At the GGA-PBEsol level, Y2RuPtZn (space group Imm2) shows a bulk modulus B_0 of 120 GPa.
At the PET-MAD-S 1.6 (machine-learned potential) level, tetragonal ordered Cd0.8Zn0.2S0.8Te0.2 (space group I-4m2, No. 119) shows a bulk modulus B_0 of 57 GPa.
According to PET-OMAD-S (machine-learned potential), MgBe3O4 (space group Cm) has a bulk modulus B_0 of 175 GPa.
At the PET-OMat-S (machine-learned potential) level, monoclinic PbCdSn2Se4 (space group C2/m, No. 12) shows a bulk modulus B_0 of 46 GPa.
According to HSE06+D3(BJ), monoclinic HfSnSe2Te2 (space group C2/m, No. 12) has a bulk modulus B_0 of 37 GPa.
At the PET-MAD-S 1.6 (machine-learned potential) level, monoclinic Cu2MgSiSe2Te2 (space group C2, No. 5) shows a bulk modulus B_0 of 57 GPa.
According to SevenNet-l3i5 (machine-learned potential), SrZrBi2O8 (space group C2/m) has a bulk modulus B_0 of 116 GPa.
According to PET-OMAD-S (machine-learned potential), zinc-blende SiGe (space group F-43m) has a bulk modulus B_0 of 77 GPa.